Calculations on tetragonal ZnF2 (applied [001]–[100] shear of +1.5%) with DFT (PBE) yield a mean nearest-neighbor separation of 2.062 Å, a minimum first-shell coordination distance d_min of F of 2.062 Å and a largest F–ligand distance in the first coordination shell of 2.078 Å.
With DFT (PBE), we obtain for cuprite (Cu2O) (applied [001]–[110] shear of +1.5%) a mean nearest-neighbor separation of 1.865 Å, a minimum first-shell coordination distance d_min of O of 1.865 Å and a largest O–ligand distance in the first coordination shell of 1.867 Å.
Calculations on Zn4TeSSe2 (space group P3m1) ((0001) in-plane biaxial strain of +2%, no out-of-plane cell relaxation) with DFT (r2SCAN) yield a mean nearest-neighbor separation of 2.461 Å, a minimum first-shell coordination distance d_min of Te of 2.589 Å and a largest Te–ligand distance in the first coordination shell of 2.662 Å.
Calculations on Ga5N2P2As (space group R3m) (under uniaxial strain of +2% in the [0001] direction, other dimensions fixed) with DFT (PBE) yield a mean nearest-neighbor separation of 2.165 Å, a minimum first-shell coordination distance d_min of Ga of 1.965 Å and a largest Ga–ligand distance in the first coordination shell of 2.512 Å.
With DFT (PBEsol), we obtain for Ba2ZrTiO6 (space group P4/mmm) (applied [001]–[100] shear of +1.5%) a mean nearest-neighbor separation of 2.176 Å, a minimum first-shell coordination distance d_min of Ba of 2.874 Å and a largest Ba–ligand distance in the first coordination shell of 2.909 Å.
Calculations on IrPtSi2 (space group P2_1/m) ((010) in-plane biaxial strain of +2%, no out-of-plane cell relaxation) with DFT (PBE) yield a mean nearest-neighbor separation of 2.440 Å, a minimum first-shell coordination distance d_min of Ir of 2.427 Å and a largest Ir–ligand distance in the first coordination shell of 3.092 Å.
With DFT (PBE), we obtain for SiO2 (space group Cc) (under uniaxial strain of +3% in the [010] direction, other dimensions fixed) a mean nearest-neighbor separation of 1.622 Å, a minimum first-shell coordination distance d_min of O of 1.619 Å and a largest O–ligand distance in the first coordination shell of 1.630 Å.
With rev-vdW-DF2, we obtain for ZnSnO2 (space group P4/nmm) a mean nearest-neighbor separation of 2.079 Å, a unit-cell parameter a of 3.885 Å and an average Zn-site bond length (4 nearest neighbors) of 2.020 Å.
With DFT (PBEsol), we obtain for GaAlAsSb (space group Pmm2) (under uniaxial strain of -2.25% in the [100] direction, other dimensions fixed) a mean nearest-neighbor separation of 2.503 Å, a minimum first-shell coordination distance d_min of Sb of 2.589 Å and a largest Sb–ligand distance in the first coordination shell of 2.619 Å.
With DFT (PBEsol), we obtain for ordered ScGe0.5Si0.5 (space group Amm2) ((001) in-plane biaxial strain of +1%, no out-of-plane cell relaxation) a mean nearest-neighbor separation of 2.633 Å, a minimum first-shell coordination distance d_min of Sc of 2.734 Å and a largest Sc–ligand distance in the first coordination shell of 2.991 Å.
With PBE+D3(BJ), we obtain for Sc3B5Sb8 (space group P3m1) (using the Al3B5Sb8 cell parameters) a mean nearest-neighbor separation of 2.320 Å and an average first-shell bond length around the Sc site of 2.829 Å.
Calculations on ordered Ge0.5Si0.5O2 (space group P321) ((0001) in-plane biaxial strain of +2%, no out-of-plane cell relaxation) with DFT (r2SCAN) yield a mean nearest-neighbor separation of 1.662 Å, a minimum first-shell coordination distance d_min of O of 1.608 Å and a largest O–ligand distance in the first coordination shell of 1.745 Å.